Calculations on a C atom (in C3H10NOSn; bonded to 3 H and N; one of 2 alike) of the adsorbed product of the step O-SnMe(NMe2)2* + H2O → O-SnMe(NMe2)(OH)* + HNMe2 (earlier: SnMe(NMe2)3 binds at O-H and loses NMe2 as HNMe2) on hydroxylated wurtzite ZnO(0001), with 5.6 bridging OH per nm² (coverage 0.92 per nm²) with HSE06 ΔSCF on r2SCAN+rVV10 geometries (remark: its lab check passed, but had no case like this; the slab has an unscreened polarization field; the slab's own field lowers the top's lines by roughly 0.2 eV against the substrate's; the product may have lower forms) yield a C 1s binding energy (referenced to the vacuum level of the adsorbate-free surface, calibrated to one measured line) of 288.98 eV.

Calculations on a C atom (bonded to 2 H and 2 C) of intact adsorbed EtCOOH on bare monoclinic HfO2(-111) (coverage 0.76 per nm²) with r2SCAN ΔSCF on r2SCAN+rVV10 geometries (remark: its lab check passed, but had no case like this; at best metastable, as a reacted form is lower; a bond of the surface opens) yield a C 1s binding energy (referenced to the vacuum level of the adsorbate-free surface, calibrated to one measured line) of 290.05 eV.

With RPBE ΔSCF on r2SCAN+rVV10 geometries, we obtain for a C atom (bonded to 3 H and C; one of 2 alike) of intact adsorbed 3-hexyne on bare Cu(111) (coverage 0.67 per nm²) (remark: its lab check passed, but had no case like this) a C 1s binding energy (referenced to the Fermi level, calibrated to one measured line) of 284.58 eV.

Calculations on a C atom (bonded to H and 2 O) of intact adsorbed HCOOH on bare In0.5Ga0.5As(110) (coverage 0.69 per nm²) with HSE06 ΔSCF on r2SCAN+rVV10 geometries (remark: its lab check passed, but had no case like this; the alloy is an ordered stand-in; less sure, as electrons probably drifted into a level that the hole pulls down) yield a C 1s binding energy (referenced to the vacuum level of the adsorbate-free surface, calibrated to one measured line) of 293.72 eV.

Calculations on a C atom (in a molecule with no bond to the surface; bonded to 3 H and O; one of 3 alike) of intact adsorbed PO(OMe)3 on α-cristobalite SiO2(101) surface with 4.9 single silanol groups per nm² (surface concentration Γ = 0.61 nm⁻²) with PBEsol ΔSCF on r2SCAN+rVV10 geometries (remark: its lab check passed, but had no case like this) yield a C 1s binding energy (referenced to the vacuum level of the adsorbate-free surface, calibrated to one measured line) of 292.69 eV.

Calculations on a C atom (bonded to 3 H and B) of intact adsorbed BMe3 on clean (010) face of orthorhombic NiSi (Pnma, shortest axis b) (surface concentration Γ = 0.89 nm⁻²) with r2SCAN ΔSCF on r2SCAN+rVV10 geometries (remark: its lab check passed, but had no case like this; the thin slab distorts; the surface is metastable, as it has a lower form) yield a C 1s binding energy (referenced to the Fermi level, calibrated to one measured line) of 283.69 eV.

With HSE06 ΔSCF on r2SCAN+rVV10 geometries, we obtain for a C atom (in C4H9O; bonded to 3 H and C; one of 3 alike) of reacted tBuOH (split into C4H9O (on Si) and H (on Ge)) on Si0.5Ge0.5(100)-(2×1) with the dangling bond of every dimer atom saturated by one H (surface concentration Γ = 0.82 nm⁻²) (remark: one random arrangement of the alloy; other products may be lower) a C 1s binding energy (referenced to the vacuum level of the adsorbate-free surface, calibrated to one measured line) of 289.49 eV.

With r2SCAN ΔSCF on r2SCAN+rVV10 geometries, we obtain for a C atom (in C2H6AlO; bonded to 2 H, C and Al) of the adsorbed product of the step O-AlEt2* + H2O → O-AlEt(OH)* + C2H6 (earlier: AlEt3 monomer binds at O-H and loses Et as C2H6) on amorphous Ta2O5 bearing 4.7 OH groups per square nanometer (surface concentration Γ = 0.79 nm⁻²) (remark: its lab check passed, but had no case like this; one small patch, and a learned potential made the glass; the surface is metastable, as it has a lower form; the product may have lower forms) a C 1s binding energy (referenced to the vacuum level of the adsorbate-free surface, calibrated to one measured line) of 287.63 eV.